| formula | space group | theory | result |
|---|---|---|---|
| Pb2ZrTiO6 (lead zirconate titanate 50/50) | P4mm | PBE0 | calculated smallest direct gap 4.728 eV |
| Ga3PAs2 | I-4m2 | PET-OMat-S (machine-learned potential) | bulk modulus 64 GPa |
| In2AlN3 | P-3m1 | DFT (PBE) | density 7.193 g/cm³; mean distance to the nearest neighbour 2.222 Å; lattice constant a 3.179 Å; lattice constant c 7.877 Å; mean distance from the In site to its 6 nearest neighbours 2.320 Å |
| FeLi4F7 | F-43m | DFT (PBE) | Poisson's ratio (Hill average) 0.361; longitudinal speed of sound in a polycrystal 5.647 km/s; transverse speed of sound in a polycrystal 2.635 km/s; elastic Debye temperature 382.2 K |